First-principles data

Calculations on cadmium germanium nitride (CdGeN$_{2}$) in P$\bar{6}$m2 with DFT (LDA) (remark: doubtful: it includes the strain energy of another functional's geometry) yield a formation energy per atom of 0.9 eV per atom. With DFT-PBE, we obtain for In4SbP3 in P-43m a formation energy per atom of -0.2 eV per atom. Calculations on WHf$_{2}$SiO$_{8}$ in P3m1 with DFT-PBE (remark: doubtful: it includes the strain energy of another functional's geometry) yield a formation energy per atom of -2.7 eV per atom. Calculations on indium monotelluride (InTe) in P6$_{3}$/mmc with PET-OMat-S+D3(BJ) (machine-learned potential) yield a formation energy per atom of -0.3 eV per atom. Experimentally, InTe (I4/mcm) has a formation enthalpy of -17.2 kcal/mol (298 K). Calculations on Hf3TeSSe4 in Cm, No. 8 with PET-OMat-S (machine-learned potential) (remark: doubtful: it relaxed to a cell whose proportions differ from the given one's by over 8%) yield a formation energy per atom of -1.3 eV per atom. With DFT-r2SCAN, we obtain for La$_{5}$In$_{3}$ in P6$_{3}$/mcm a formation energy per atom of -0.5 eV per atom. With DFT-PBE, we obtain for IrNiGe2 in P21/m (remark: doubtful: it includes the strain energy of another functional's geometry) a formation energy per atom of -0.3 eV per atom. With PET-OMat-S (machine-learned potential), we obtain for FeCoNi$_{2}$ in Pmm2 a formation energy per atom of -0.1 eV per atom. With r2SCAN+rVV10, we obtain for Sb$_{2}$Sr$_{2}$CaCu$_{2}$O$_{8}$ in I4/mmm a formation energy per atom of -1.8 eV per atom. With PBEsol+D3(BJ), we obtain for CaSnO$_{2}$ in P4mm (remark: doubtful: it relaxed to a cell whose proportions differ from the given one's by over 8%) a formation energy per atom of -2.2 eV per atom. Calculations on Sr$_{3}$ZrTi$_{2}$O$_{9}$ in P4/mmm with SevenNet-0 (machine-learned potential) yield a formation energy per atom of -3.2 eV per atom. Calculations on CdSnSTe in R3m with DFT-r2SCAN yield a formation energy per atom of -0.4 eV per atom. With DFT-PBE, we obtain for NaAuO in P4/mmm a formation energy per atom of -0.7 eV per atom. With DFT (LDA), we obtain for Zn5S3Te2 in R3m a formation energy per atom of -0.7 eV per atom. Calculations on GaAlSe$_{3}$ in Cm with DFT-PBE yield a formation energy per atom of -0.7 eV per atom. Calculations on WNBr in P-6m2 with DFT (LDA) yield a formation energy per atom of -0.1 eV per atom. Calculations on Sr$_{3}$Ti$_{4}$V$_{2}$O$_{15}$ in P1 with PBE+U yield a formation energy per atom of -3.3 eV per atom. Calculations on ordered Ga$_{0.2}$Al$_{0.8}$ in I4/mmm with MACE-MPA-0 (machine-learned potential) yield a formation energy per atom of 0.0 eV per atom. Calculations on Mg3ZnO4 in Cmmm with revPBE (remark: doubtful: it includes the strain energy of another functional's geometry) yield a formation energy per atom of -2.3 eV per atom. With MACE-MPA-0 (machine-learned potential), we obtain for rocksalt vanadium nitride a formation energy per atom of -1.0 eV per atom. As measured, it has a formation enthalpy of -218 kJ/mol (face centred cubic). Calculations on LaCoNi$_{2}$B in Imma with DFT-PBE yield a formation energy per atom of -0.4 eV per atom. Calculations on Tl$_{2}$HCl in P4/mbm with DFT-PBE yield a formation energy per atom of -0.3 eV per atom. Calculations on AuTaN$_{2}$ in R$\bar{3}$m with DFT-PBEsol (remark: doubtful: it includes the strain energy of another functional's geometry) yield a formation energy per atom of -0.7 eV per atom. Calculations on In2SiF6 in Fm-3m with SCAN yield a formation energy per atom of -2.7 eV per atom.